| Compound | Space group | System | Theory | Remark | Result |
|---|---|---|---|---|---|
| SrMgNiPdSi2 | P2/m | 1 + 1 superlattice | LAK | - | computed energy band gap 0.00 eV |
| tetragonal Y₆Ga₂CN | P4/mmm | m/n superlattice, m = 1, n = 1 | HSE06 hybrid DFT | doubtful: it includes the strain energy of another functional's geometry | formation energy from the elements -0.89 eV atom⁻¹ |